DFT results

| crystal | system | method | remark | wavefunction weight on layer 5 from the bottom at the conduction band edge E_c [%] | wavefunction weight on layer 6 from the bottom at the conduction band edge E_c [%] |
|---|---|---|---|---|---|
| MoSe2 (6 ML, layer sequence AbA BcB AbA BcB AbA BcB) | sites lettered from the bottom, anions in capitals | rev-vdW-DF2 with spin-orbit coupling | not checked against measurements | 20 | 6 |
| 6-layer stack of H-MoTe2 in AbA BcB CaC AbA BcB CaC stacking | sites lettered from the bottom, anions in capitals | HSE06 on r2SCAN+rVV10 geometries | not checked against measurements | 2 | 0.00 |